DFT results

WC predicts that Zn substituting for Ag in Ag2PtF6 (R-3) (1 in 8) has a net spin magnetisation per cell of 1 Bohr magnetons and a maximum local spin moment of 0.200 Bohr magnetons.
r²SCAN predicts that a neutral Cl interstitial in SrBiO2Cl (P21/m) (30-atom cell) has a net spin magnetisation per cell of 1 Bohr magnetons and a maximum local spin moment of 0.159 Bohr magnetons.
rVV10 gives a neutral manganese-on-vanadium antisite defect in V$_2$MnBr$_6$ (#12) (27-atom cell) (remark: not the ground state) a net spin magnetisation per cell of 35 Bohr magnetons and a maximum local spin moment of 4.536 Bohr magnetons.
r²SCAN gives antimony incorporated on the sulfur sublattice (site 4 of 5) in Cd$_2$Zn$_5$S$_5$Se$_2$ (#160) (1 in 15) a net spin magnetisation per cell of 1 Bohr magnetons and a maximum local spin moment of 0.257 Bohr magnetons.
PBEsol gives rhodium incorporated on the titanium sublattice in anatase (titanium dioxide) (1 in 10) a net spin magnetisation per cell of 1 Bohr magnetons and a maximum local spin moment of 0.517 Bohr magnetons.
LDA predicts that palladium incorporated on the silver sublattice in CaAg$_2$O$_4$ (#88) (1 in 8) has a net spin magnetisation per cell of 0.999 Bohr magnetons and a maximum local spin moment of 0.416 Bohr magnetons.
r2SCAN+rVV10 predicts that a neutral selenium-site vacancy (site 3 of 7) in Hf$_3$SnSSe$_7$ (#156) (36-atom cell) (remark: doubtful: the moment doesn't fit the electron count, so bands are partly filled on this k-mesh) has a net spin magnetisation per cell of 1.811 Bohr magnetons and a maximum local spin moment of 0.264 Bohr magnetons.
SCAN+rVV10 gives Nb substituting for Mg in MgGeAs2 (I-42d) (1 in 10) a net spin magnetisation per cell of 1 Bohr magnetons and a maximum local spin moment of 0.661 Bohr magnetons.
HSE06+D3(BJ) gives As substituting for Se in BeSe (P-3m1) (1 in 18) (remark: doubtful) a net spin magnetisation per cell of 0.000 Bohr magnetons and a maximum local spin moment of 0.000 Bohr magnetons.
PBEsol predicts that a neutral Na-on-In antisite (site 2 of 2) in Na2In2GeSe6 (Cc) (44-atom cell) has a net spin magnetisation per cell of 1.911 Bohr magnetons and a maximum local spin moment of 0.218 Bohr magnetons.
vdW-DF2 gives a neutral yttrium-site vacancy (site 2 of 3) in Y$_6$ScGaN$_8$ (#166) (48-atom cell) (remark: doubtful: the moment doesn't fit the electron count, so bands are partly filled on this k-mesh) a net spin magnetisation per cell of 2.253 Bohr magnetons and a maximum local spin moment of 0.301 Bohr magnetons.
vdW-DF2 gives Pt substituting for Bi (site 2 of 3) in BiTe (P-3m1) (1 in 18) a net spin magnetisation per cell of 0.998 Bohr magnetons and a maximum local spin moment of 0.227 Bohr magnetons.